ZnCdSn₂As₂P₂ (P1) by WC (remark: doubtful: it includes the strain energy of another functional's geometry) => ΔE_mix vs. Cc ZnSnAsP and Cc CdSnAsP 5.295 meV atom⁻¹